compound	space group	functional	result
tetragonal AuIn2Pd2	#127	r2SCAN	minimum Pd–In interatomic distance 2.67 Å; minimum Pd–Au interatomic distance 2.86 Å
triclinic C24H16Cu2FeI4N8	#2	r²SCAN+rVV10	minimum C–H interatomic distance 1.08 Å; minimum C–N interatomic distance 1.17 Å; smallest carbon–carbon separation d_min 1.38 Å; minimum Cu–C interatomic distance 1.88 Å; minimum Fe–N interatomic distance 1.91 Å; minimum C–I interatomic distance 2.10 Å
monoclinic Ru4Si14Y5	#14	r2SCAN	minimum Ru–Si interatomic distance 2.33 Å; smallest silicon–silicon separation d_min 2.39 Å; minimum Y–Si interatomic distance 2.97 Å
Li3MnCr2Se6	C2/m	r2SCAN	minimum Cr–Se interatomic distance 2.56 Å; minimum Mn–Se interatomic distance 2.60 Å; minimum Li–Se interatomic distance 2.72 Å
monoclinic CGeMn2SiY2	#8	r2SCAN	minimum Mn–C interatomic distance 1.89 Å; minimum Mn–Si interatomic distance 2.42 Å; minimum Mn–Ge interatomic distance 2.48 Å; minimum Y–C interatomic distance 2.56 Å
Pd12Zn3In	P4/mmm	r2SCAN	smallest palladium–palladium separation d_min 2.73 Å; minimum Pd–Zn interatomic distance 2.73 Å; minimum Pd–In interatomic distance 2.77 Å
Y2Ni3Zn	P63/mmc	r2SCAN	minimum Ni–Zn interatomic distance 2.53 Å; minimum Y–Ni interatomic distance 2.92 Å
Hf2BSe	R-3m	r2SCAN	minimum Hf–B interatomic distance 2.38 Å; minimum Hf–Se interatomic distance 2.79 Å